Simulation summary

We ran DFT (r2SCAN) on a random alloy of Ca2Ge0.25Si0.75O4 [Pnma, orthorhombic] and found that its volume per atom is 13.9 Å3/atom.

When eta-Ti3N2 is calculated with DFT (r2SCAN), the volume per atom is 11.2 Å3/atom.

We ran r²SCAN+rVV10 on a random alloy of NbSe0.75S2.25 [P2_1/m, monoclinic] and found that its volume per atom is 19.6 Å3/atom.

We ran r²SCAN+rVV10 on C16H14N4O6 [P2_1/c, monoclinic] and found that its volume per atom is 9.1 Å3/atom.